Calculated properties

Ba2SrNa (F-43m), on the lattice of Ba2SrCa by HSE => calculated band gap 0.00 eV
K₆OTe₂ (Fm3̄m) by MS0 => volume 34.5 Å³ per atom